Computed values

Q: What does r²SCAN give for CaScH5 (C2/c, No. 15)?
A: The electron effective mass for density of states calculations is 3.4 m0, the conduction-band effective DOS at room temperature is 1.5e+20 per cm³, the energy separation to the next conduction band is 1.10 eV, the hole effective mass mh* is 0.78 m0, the effective hole mass for density of states calculations is 0.77 m0 and the valence-band effective DOS at room temperature is 1.7e+19 per cm³.

Task: estimate the r²SCAN result for Cs2RuF6 (I4/mmm, No. 139).
Answer: electron effective mass for density of states calculations 31 m0, conduction-band effective DOS at room temperature 4.4e+21 per cm³, E(next same-spin CB) − E(lowest CB) 0.00 eV, effective hole mass for density of states calculations 23 m0, valence-band effective DOS at room temperature 2.8e+21 per cm³ and ΔE to next VB (same spin) 0.00 eV

Q: What does r2SCAN+rVV10 give for Cs2ZnSiSe4 (Fddd, No. 70)?
A: The electron effective mass for density of states calculations is 0.88 m0, the conduction-band effective DOS at room temperature is 2.1e+19 per cm³, the energy separation to the next conduction band is 0.08 eV, the hole effective mass mh* is 1.4 m0, the effective hole mass for density of states calculations is 2.7 m0 and the valence-band effective DOS at room temperature is 1.1e+20 per cm³.

Q: What does r²SCAN give for arsenopyrite FeAsS?
A: The electron effective mass for density of states calculations is 2.9 m0, the conduction-band effective DOS at room temperature is 1.2e+20 per cm³, the energy separation to the next conduction band is 0.39 eV, the hole effective mass mh* is 2.6 m0, the effective hole mass for density of states calculations is 9.0 m0 and the valence-band effective DOS at room temperature is 6.8e+20 per cm³.

Task: estimate the r2SCAN+U result for Cs2U3WO12 (C2/m, No. 12).
Answer: electron effective mass for density of states calculations 36 m0, conduction-band effective DOS at room temperature 5.3e+21 per cm³, E(next same-spin CB) − E(lowest CB) 0.00 eV, effective hole mass for density of states calculations 36 m0, valence-band effective DOS at room temperature 5.4e+21 per cm³ and ΔE to next VB (same spin) 0.00 eV

Task: estimate the r2SCAN+rVV10 result for Tl2PtBr4Cl2 (C2/m).
Answer: electron effective mass for density of states calculations 0.84 m0, conduction-band effective DOS at room temperature 1.9e+19 per cm³, energy separation to the next conduction band 1.11 eV, hole effective mass mh* 1.7 m0, effective hole mass for density of states calculations 6.0 m0 and valence-band effective DOS at room temperature 3.7e+20 per cm³

Task: estimate the r²SCAN result for Na4CdH6 (Cc, No. 9).
Answer: electron effective mass for density of states calculations 1.9 m0, conduction-band effective DOS at room temperature 6.4e+19 per cm³, energy separation to the next conduction band 0.09 eV, hole effective mass mh* 2.6 m0, effective hole mass for density of states calculations 6.6 m0 and valence-band effective DOS at room temperature 4.3e+20 per cm³

Q: What does r2SCAN+U give for LaTi11O20 (P-1, No. 2)?
A: The electron effective mass for density of states calculations is 11 m0, the conduction-band effective DOS at room temperature is 8.7e+20 per cm³, the E(next same-spin CB) − E(lowest CB) is 0.05 eV, the hole effective mass mh* is 23 m0, the effective hole mass for density of states calculations is 9.5 m0 and the valence-band effective DOS at room temperature is 7.3e+20 per cm³.

Task: estimate the r2SCAN+U result for TlBaVF6 (P3m1, No. 156).
Answer: electron effective mass for density of states calculations 13 m0, conduction-band effective DOS at room temperature 1.1e+21 per cm³, E(next same-spin CB) − E(lowest CB) 1.88 eV, opposite-spin CB edge relative to the overall CB minimum 1.18 eV, hole effective mass mh* 22 m0 and effective hole mass for density of states calculations 19 m0

Q: What does r²SCAN give for Ac2AsH2Cl (P-3m1, No. 164)?
A: The electron effective mass for density of states calculations is 0.39 m0, the conduction-band effective DOS at room temperature is 6.2e+18 per cm³, the energy separation to the next conduction band is 0.88 eV, the hole effective mass mh* is 0.61 m0, the effective hole mass for density of states calculations is 0.97 m0 and the valence-band effective DOS at room temperature is 2.4e+19 per cm³.

Task: estimate the r2SCAN+rVV10 result for Sr6Bi3Sb (P21/c).
Answer: electron effective mass for density of states calculations 0.13 m0, conduction-band effective DOS at room temperature 1.2e+18 per cm³, energy separation to the next conduction band 0.43 eV, hole effective mass mh* 1.3 m0, effective hole mass for density of states calculations 1.5 m0 and valence-band effective DOS at room temperature 4.4e+19 per cm³

Task: estimate the r2SCAN+rVV10 result for Tl3Hg2Cl7 (I4/mmm, No. 139).
Answer: electron effective mass for density of states calculations 0.85 m0, conduction-band effective DOS at room temperature 2e+19 per cm³, energy separation to the next conduction band 1.47 eV, hole effective mass mh* 1.5 m0, effective hole mass for density of states calculations 5.0 m0 and valence-band effective DOS at room temperature 2.8e+20 per cm³

Q: What does r²SCAN give for Li3Er2YSe6 (C2/m, No. 12)?
A: The electron effective mass for density of states calculations is 1.2 m0, the conduction-band effective DOS at room temperature is 3.2e+19 per cm³, the energy separation to the next conduction band is 0.56 eV, the hole effective mass mh* is 0.77 m0, the effective hole mass for density of states calculations is 2.2 m0 and the valence-band effective DOS at room temperature is 8.1e+19 per cm³.

Task: estimate the r²SCAN result for KC2N3 (P21/c).
Answer: electron effective mass for density of states calculations 9.2 m0, conduction-band effective DOS at room temperature 7e+20 per cm³, energy separation to the next conduction band 0.00 eV, hole effective mass mh* 18 m0, effective hole mass for density of states calculations 11 m0 and valence-band effective DOS at room temperature 9.2e+20 per cm³

Q: What does r2SCAN+U give for FePO4 (Pc, No. 7)?
A: The electron effective mass for density of states calculations is 32 m0, the conduction-band effective DOS at room temperature is 4.6e+21 per cm³, the E(next same-spin CB) − E(lowest CB) is 0.00 eV, the hole effective mass mh* is 12 m0, the effective hole mass for density of states calculations is 10 m0 and the valence-band effective DOS at room temperature is 8.3e+20 per cm³.

Task: estimate the r2SCAN+U result for Y3Ga3Cr2O12 (Ia-3d).
Answer: electron effective mass for density of states calculations 0.48 m0, conduction-band effective DOS at room temperature 8.3e+18 per cm³, E(next same-spin CB) − E(lowest CB) 0.14 eV, hole effective mass mh* 7.7 m0, effective hole mass for density of states calculations 10 m0 and valence-band effective DOS at room temperature 7.9e+20 per cm³

Task: estimate the r2SCAN+rVV10 result for SrAl2Te2Se2 (Cccm, No. 66).
Answer: electron effective mass for density of states calculations 0.43 m0, conduction-band effective DOS at room temperature 7.2e+18 per cm³, energy separation to the next conduction band 0.45 eV, hole effective mass mh* 0.66 m0, effective hole mass for density of states calculations 1.3 m0 and valence-band effective DOS at room temperature 3.5e+19 per cm³

Task: estimate the r2SCAN+U result for Mn6O7F5 (Amm2, No. 38).
Answer: electron effective mass for density of states calculations 1.6 m0, conduction-band effective DOS at room temperature 5e+19 per cm³, E(next same-spin CB) − E(lowest CB) 0.90 eV, opposite-spin CB edge relative to the overall CB minimum 0.49 eV, hole effective mass mh* 3.4 m0 and effective hole mass for density of states calculations 4.8 m0

Q: What does r2SCAN+rVV10 give for Cs3TlCe2Se6 (C2/m, No. 12)?
A: The electron effective mass for density of states calculations is 25 m0, the conduction-band effective DOS at room temperature is 3.1e+21 per cm³, the energy separation to the next conduction band is 0.00 eV, the hole effective mass mh* is 2.9 m0, the effective hole mass for density of states calculations is 4.2 m0 and the valence-band effective DOS at room temperature is 2.2e+20 per cm³.

Task: estimate the r²SCAN result for ZnAlPSe (R3m).
Answer: electron effective mass for density of states calculations 0.85 m0, conduction-band effective DOS at room temperature 2e+19 per cm³, energy separation to the next conduction band 0.47 eV, hole effective mass mh* 0.62 m0, effective hole mass for density of states calculations 1.7 m0 and valence-band effective DOS at room temperature 5.4e+19 per cm³

Task: estimate the r2SCAN+rVV10 result for C4H5ON2I (P-1, No. 2).
Answer: electron effective mass for density of states calculations 3.9 m0, conduction-band effective DOS at room temperature 2e+20 per cm³, energy separation to the next conduction band 0.11 eV, hole effective mass mh* 3.0 m0, effective hole mass for density of states calculations 3.4 m0 and valence-band effective DOS at room temperature 1.6e+20 per cm³

Q: What does r²SCAN give for NaI3O8 (P-4, No. 81)?
A: The electron effective mass for density of states calculations is 3.6 m0, the conduction-band effective DOS at room temperature is 1.7e+20 per cm³, the energy separation to the next conduction band is 0.00 eV, the hole effective mass mh* is 4.0 m0, the effective hole mass for density of states calculations is 7.0 m0 and the valence-band effective DOS at room temperature is 4.6e+20 per cm³.

Task: estimate the r²SCAN result for sodalite-type Na4Ga3Ge3O12(BH4).
Answer: electron effective mass for density of states calculations 0.48 m0, conduction-band effective DOS at room temperature 8.2e+18 per cm³, energy separation to the next conduction band 1.67 eV, hole effective mass mh* 23 m0, effective hole mass for density of states calculations 27 m0 and valence-band effective DOS at room temperature 3.5e+21 per cm³

Q: What does r²SCAN give for La4Zr3O12 (P1)?
A: The electron effective mass for density of states calculations is 2.8 m0, the conduction-band effective DOS at room temperature is 1.2e+20 per cm³, the energy separation to the next conduction band is 0.25 eV, the hole effective mass mh* is 8.4 m0, the effective hole mass for density of states calculations is 11 m0 and the valence-band effective DOS at room temperature is 9.5e+20 per cm³.

Q: What does r²SCAN give for K2Mg(SeO3)2 (R-3m)?
A: The electron effective mass for density of states calculations is 8.8 m0, the conduction-band effective DOS at room temperature is 6.5e+20 per cm³, the energy separation to the next conduction band is 0.26 eV, the hole effective mass mh* is 6.4 m0, the effective hole mass for density of states calculations is 16 m0 and the valence-band effective DOS at room temperature is 1.5e+21 per cm³.

Task: estimate the r2SCAN+rVV10 result for Rb2Sr2US6 (C2/m).
Answer: electron effective mass for density of states calculations 32 m0, conduction-band effective DOS at room temperature 4.5e+21 per cm³, energy separation to the next conduction band 0.31 eV, hole effective mass mh* 2.3 m0, effective hole mass for density of states calculations 4.2 m0 and valence-band effective DOS at room temperature 2.1e+20 per cm³

Task: estimate the r²SCAN result for Ba2Cu2NpS5 (C2/m, No. 12).
Answer: electron effective mass for density of states calculations 7.8 m0, conduction-band effective DOS at room temperature 5.4e+20 per cm³, E(next same-spin CB) − E(lowest CB) 0.03 eV, hole effective mass mh* 1.3 m0, effective hole mass for density of states calculations 1.6 m0 and valence-band effective DOS at room temperature 5.1e+19 per cm³

Q: What does r²SCAN give for weberite-type Na2Te2O7?
A: The electron effective mass for density of states calculations is 0.45 m0, the conduction-band effective DOS at room temperature is 7.5e+18 per cm³, the energy separation to the next conduction band is 3.08 eV, the hole effective mass mh* is 5.5 m0, the effective hole mass for density of states calculations is 11 m0 and the valence-band effective DOS at room temperature is 9.1e+20 per cm³.

Q: What does r²SCAN give for FrY2CuS4 (Cmcm)?
A: The electron effective mass for density of states calculations is 0.82 m0, the conduction-band effective DOS at room temperature is 1.9e+19 per cm³, the energy separation to the next conduction band is 0.03 eV, the hole effective mass mh* is 2.0 m0, the effective hole mass for density of states calculations is 3.2 m0 and the valence-band effective DOS at room temperature is 1.4e+20 per cm³.

Task: estimate the r2SCAN+rVV10 result for Cs2Ag2TiSe4 (C222, No. 21).
Answer: electron effective mass for density of states calculations 0.86 m0, conduction-band effective DOS at room temperature 2e+19 per cm³, energy separation to the next conduction band 0.34 eV, hole effective mass mh* 0.81 m0, effective hole mass for density of states calculations 2.1 m0 and valence-band effective DOS at room temperature 7.6e+19 per cm³

Q: What does r2SCAN+U give for Na2UNbO6 (P4mm, No. 99)?
A: The electron effective mass for density of states calculations is 9.9 m0, the conduction-band effective DOS at room temperature is 7.8e+20 per cm³, the E(next same-spin CB) − E(lowest CB) is 0.00 eV, the effective hole mass for density of states calculations is 32 m0, the valence-band effective DOS at room temperature is 4.6e+21 per cm³ and the ΔE to next VB (same spin) is 1.05 eV.

Q: What does r²SCAN give for RbNbO(AsO4)Cl (P4/nmm, No. 129)?
A: The electron effective mass for density of states calculations is 8.7 m0, the conduction-band effective DOS at room temperature is 6.4e+20 per cm³, the energy separation to the next conduction band is 0.00 eV, the hole effective mass mh* is 2.0 m0, the effective hole mass for density of states calculations is 11 m0 and the valence-band effective DOS at room temperature is 8.9e+20 per cm³.